Computed values

When trigonal AuCu₂ (P-3m1) is calculated with PET-OMat-S (machine-learned potential), the formation energy is 0.04 eV/atom.
When monoclinic ZrNiGeSi (Pm) is calculated with PBEsol, the formation energy is -0.46 eV/atom.
When hexagonal TaN (P-62m) is calculated with PBEsol, the formation energy is -1.36 eV/atom. Experiment gives TaN (phase not stated) a formation enthalpy of -58.2 kcal/mol (298 K).
When orthorhombic KAgAlF₅ (Pmmm) is calculated with r²SCAN (remark: doubtful: it includes the strain energy of another functional's geometry), the formation energy is -2.97 eV/atom.
When monoclinic Li₁₂Cl₉IBr₂ (C2/m) is calculated with LAK (remark: doubtful: it includes the strain energy of another functional's geometry), the formation energy is -2.00 eV/atom.
When Ge3Si5 (Pm) is calculated with MACE-MPA-0 (machine-learned potential), the formation energy is 0.01 eV/atom.
We ran MACE-MPA-0 (machine-learned potential) on rhombohedral KScO₂ (R-3m) and found that its formation energy is -2.89 eV/atom.
When tetragonal KInTe₂ (I4/mcm) is calculated with PET-MAD-S 1.6 (machine-learned potential), the formation energy is -0.92 eV/atom.
We ran PBEsol on orthorhombic Zr₅ScGaTe₂ (Amm2) and found that its formation energy is -0.71 eV/atom.
We ran PBEsol on monoclinic Sn₂GeN₄ (P2₁/m) and found that its formation energy is 0.13 eV/atom.
We ran SevenNet-0 (machine-learned potential) on orthorhombic ordered Cd₀.₅Hg₀.₅S (Pmn2₁) and found that its formation energy is -0.38 eV/atom.
When orthorhombic HfSn₃O₈ (Cmmm) is calculated with PBE, the formation energy is -2.10 eV/atom.
We ran LDA on monoclinic ordered Sc₀.₆Al₀.₂In₀.₂N (Cm) (remark: doubtful: it includes the strain energy of another functional's geometry) and found that its formation energy is -1.61 eV/atom.
When monoclinic ordered GeS₀.₂Se₀.₄Te₀.₄ (Cm) is calculated with LDA (remark: doubtful: it includes the strain energy of another functional's geometry), the formation energy is -0.18 eV/atom.
When orthorhombic Cs₂S₃ (Cmc2₁) is calculated with PBEsol, the formation energy is -0.88 eV/atom.
When orthorhombic CsKNaScF₆ (Pmmm) is calculated with PBEsol (remark: doubtful: it includes the strain energy of another functional's geometry), the formation energy is -3.26 eV/atom.
When wurtzite ZnSe (P6₃mc) is calculated with LDA (remark: doubtful: it includes the strain energy of another functional's geometry), the formation energy is -0.55 eV/atom. In experiments on ZnSe (F-43m), the formation enthalpy is -163.2 kJ/mol, or -0.8457 eV/atom (298 K).
We ran PBEsol on monoclinic WMoC (P2₁/c) and found that its formation energy is -0.16 eV/atom.
We ran r²SCAN on Al5As4Sb (I-4m2) (remark: doubtful: it includes the strain energy of another functional's geometry) and found that its formation energy is -0.53 eV/atom.
When trigonal In₂AlAs₂Sb (P3m1) is calculated with PBE+D3(BJ) (remark: doubtful: it includes the strain energy of another functional's geometry), the formation energy is -0.16 eV/atom.
We ran PBE+D3(BJ) on a two-dimensional (2D) nanosheet of orthorhombic ordered W₀.₅Mo₀.₅Te₂ (Pmn2₁) (layer count 1) and found that its formation energy is -0.03 eV/atom.
We ran PBEsol on ZrHf3O8 (Cmmm) and found that its formation energy is -3.49 eV/atom.
When D019 Mg₀.₂₅Cd₀.₇₅ is calculated with PET-OMat-S (machine-learned potential), the formation energy is -0.07 eV/atom. Experimentally, MgCd3 (P63/mmc) has a formation enthalpy of -20.8 kJ/mol for MgCd3, or -0.0538 eV/atom (298 K).
When monoclinic Mg₂Cd₃ZnO₆ (C2/m) is calculated with MACE-MPA-0 (machine-learned potential), the formation energy is -1.72 eV/atom.
When Ge5C3 (P-43m) is calculated with LDA, the formation energy is 0.61 eV/atom.
When rhombohedral InGa₆As₂Sb₅ (R3m) is calculated with PBEsol, the formation energy is -0.12 eV/atom.
When orthorhombic HfPtSi₂ (Pmn2₁) is calculated with LDA (remark: doubtful: it includes the strain energy of another functional's geometry), the formation energy is -0.66 eV/atom.
When monoclinic Ge₃Sb₂S₃Te₃ (Cm) is calculated with PET-MAD-S 1.6 (machine-learned potential), the formation energy is -0.09 eV/atom.
When TiMo3CN (Imm2) is calculated with LDA (remark: doubtful: it includes the strain energy of another functional's geometry), the formation energy is -0.57 eV/atom.
We ran PBE on tetragonal MgO (P4₂/mnm) and found that its formation energy is -2.60 eV/atom. In experiments on MgO (Fm-3m), the formation enthalpy is -601.6 kJ/mol.
We ran SCAN on monoclinic HfSnS₂Se₂ (Cm) (remark: doubtful: it includes the strain energy of another functional's geometry) and found that its formation energy is -0.96 eV/atom.
We ran MACE-MPA-0 (machine-learned potential) on monoclinic ordered TaPtS₀.₅Se₃.₅ (Pm) (remark: doubtful: it includes the strain energy of another functional's geometry) and found that its formation energy is -0.53 eV/atom.